Q: What does ωB97M-V/SMD//B3LYP-D4 give for the aqueous oxidation of the Ge-Ge bond of GeH3-GeH3 (a cluster model of germanium) by peracetic acid (3 further explicit waters, etchant at 1 mol/L, one-step oxidation) (remark: this method missed its lab check; the change with temperature is unreliable; B3LYP-D4 and ωB97M-V disagree, so the saddle may be misplaced; probably too high, as this functional overestimates saddles with a long O-O bond; ωB97M-V's barriers for Ge and SiGe are far above those from measured etch rates)?
A: The Gibbs energy barrier at 80 °C (largest rise from the reactants or any minimum reached first) is 164.8 kJ/mol and the log10 of the Eyring rate per bond in s⁻¹ (80 °C, 1 mol/L of etchant) is -11.5.